compound  space group  system  functional  remark  result
monoclinic gallium oxide  -  Pd substituting for Ga, octahedral Ga site, charge +1, no free-carrier scattering, 1e20 defects/cm³  r2SCAN + T-matrix and Boltzmann transport  this method missed its lab check on dopants that give free carriers  mean phonon-defect scattering rate from the mass change alone (1.5 THz) 0.14 ns⁻¹; mean phonon-defect scattering rate from the mass change alone (2 THz) 0.57 ns⁻¹; mean phonon-defect scattering rate from the mass change alone (3 THz) 4.4 ns⁻¹; mean phonon-defect scattering rate from the mass change alone (4 THz) 17 ns⁻¹; mean phonon-defect scattering rate from the mass change alone (6 THz) 11 ns⁻¹
indium gallium zinc oxide  R3m, No. 160  Mn substituting for Ga, ordered model, neutral, 4 unpaired electrons, 1e20 defects/cm³  HSE06 (partly with r2SCAN force constants) + T-matrix and Boltzmann transport  the same calculation in r2SCAN missed its lab check; leaves out scattering by the defect's spin or reorientation; the real, disordered material conducts heat much less well  mean phonon-defect scattering rate from the mass change alone (0.5 THz) 0.00025 ns⁻¹; mean phonon-defect scattering rate from the mass change alone (1 THz) 0.0039 ns⁻¹; mean phonon-defect scattering rate from the mass change alone (1.5 THz) 0.022 ns⁻¹; mean phonon-defect scattering rate from the mass change alone (2 THz) 0.058 ns⁻¹; mean phonon-defect scattering rate from the mass change alone (3 THz) 0.090 ns⁻¹; mean phonon-defect scattering rate from the mass change alone (4 THz) 0.58 ns⁻¹